Calculated properties

When the jump of one host Hf atom into a neighboring Hf vacancy in Hf2Si (I4/mcm) (2.91 Å jump with fractional vector -0.31, 0.31, 0) is calculated with DFT-PBEsol (remark: not checked against measurements), the migration energy Em is 0.73 eV.
When the jump of one matrix yttrium atom into an adjacent vacant yttrium site in yttrium monosilicide (Cmcm, #63) (hop length 3.84 Å, hop vector (0, 0, -1) in units of the lattice vectors a, b, c) is calculated with DFT-PBEsol (remark: not checked against measurements), the migration energy Em is 3.10 eV.
When the jump of one solute Zn atom into a neighboring Ag vacancy in Ag (Fm-3m) (2.9 Å jump with fractional vector 0, 0.5, 0.5) is calculated with DFT-r2SCAN (remark: not checked against measurements), the migration energy Em is 0.36 eV.
When the jump of one matrix silicon atom into an adjacent vacant silicon site in calcium disilicide (R-3m, #166) (3.87 Å hop between symmetry-equivalent Si sites (Wyckoff 6c, shortest bond Si–Si 2.43 Å), jump vector (0, 1, 0) in fractional coordinates) is calculated with RPBE (remark: not checked against measurements; the jump passes through an intermediate minimum), the migration energy Em is 1.28 eV.